Computed values

When adsorbed C2H6 on bare Ta(110) (coverage 0.81 per nm², intact) is calculated with r2SCAN+rVV10, the shortest bond from adsorbate C to surface Ta is 2.80 Å, the largest change in C-H bond length on adsorption is 0.023 Å and the largest change in C-C bond length on adsorption is -0.004 Å.